- Pa3SrBa4O12 (#229): r²SCAN N(EF) including spin-orbit coupling 0.67 per eV per atom
- Pd8Ga2Te (C2/m): r²SCAN reflectivity at 450 nm 49 %, reflectivity at 550 nm 54 %, reflectivity at 633 nm 56 %, reflectivity at 650 nm 56 %
- SnAu2Cs2S4 (#70): HSE06 calculated band gap 2.99 eV
- CoCdTeO6 (#163): r2SCAN+U Bader volume averaged over Cd sites 14.2 Å^3, Bader volume averaged over Co sites 6.6 Å^3, Bader volume averaged over Te sites 8.6 Å^3, Bader volume averaged over O sites 12.7 Å^3
- FeMnTlCl5 (#2): HSE06 calculated band gap 3.48 eV
- Ni2Mg5Y4 (#10): r²SCAN Bader volume averaged over Y sites 19.9 Å^3, Bader volume averaged over Mg sites 25.7 Å^3, Bader volume averaged over Ni sites 30.6 Å^3
- Al6PdLa (#123): r²SCAN reflectivity at 450 nm 57 %, reflectivity at 550 nm 57 %, reflectivity at 633 nm 57 %, reflectivity at 650 nm 57 %
- Mg3Rb2F8 (#12): r²SCAN electron effective mass along b 0.54 mₑ, conduction-band effective mass at 3° from the c axis 0.56 mₑ, electron effective mass m* along a direction tilted 3° from the reciprocal axis a* 0.65 mₑ